CuAsO₄ (110) (space group I4₁md, No. 109), 9.0 Å slab by optB88-vdW => EA 7.7 eV